PET-OMat-S (machine-learned potential) gives tetragonal FePt9Ti2 [P4/mmm] (remark: not the ground state) a formation enthalpy of -0.65 eV/atom. r²SCAN+D3(BJ) gives monoclinic SbSe4Te [C2/c] a formation enthalpy of -0.09 eV/atom.